DFT results

1. InAl4N5 (space group P21): r2SCAN+rVV10 shear modulus 113 GPa, Young's modulus 285 GPa
2. Cs₂Ge₂Te₅ (space group #198): r2SCAN+rVV10 shear modulus 4 GPa, Young's modulus 11 GPa
3. LiIr₃O₈ (space group #65): DFT (r2SCAN) shear modulus 90 GPa, Young's modulus 234 GPa
4. Sc₂TcCu (space group #225): r2SCAN+rVV10 shear modulus 55 GPa, Young's modulus 143 GPa
5. YMgAu4 (space group F-43m): DFT (r2SCAN) shear modulus 28 GPa, Young's modulus 77 GPa
6. IrAlSi₆ (space group #166): DFT (r2SCAN) shear modulus 56 GPa, Young's modulus 142 GPa
7. Li₅Mn₄Ga₅CrTe₁₅ (space group #8): DFT (r2SCAN) shear modulus 10 GPa, Young's modulus 28 GPa
8. CsAu₃In₄ (space group #123): DFT (r2SCAN) shear modulus 17 GPa, Young's modulus 44 GPa